DFT results

| Formula | Space group | Case | Method | Result | measured |
|---|---|---|---|---|---|
| orthorhombic MoRu intermetallic | Pmma | - | MS1 | density of states N(E) averaged over approximately E_F ± 0.2 eV 1.141 states/eV per atom; average electron speed at the Fermi level 3.633 10⁵ m/s | - |
| orthorhombic sodium palladium oxide Na2Pd3O4 | Immm | uniaxial strain ε = -2% along [001] | HSE06 | length of lattice vector a 3.049 angstrom; lattice parameter b 5.454 angstrom; unit-cell parameter c 13.01 angstrom; mass per unit volume 6.589 g/cm³; average nearest-neighbor distance ⟨d_NN⟩ 2.101 angstrom; minimum distance from Na to its nearest neighbors 2.348 angstrom | unstrained Na2Pd3O4 (orthorhombic, Immm): density 6.49 g/cm³ (X-ray density, X-ray diffraction) |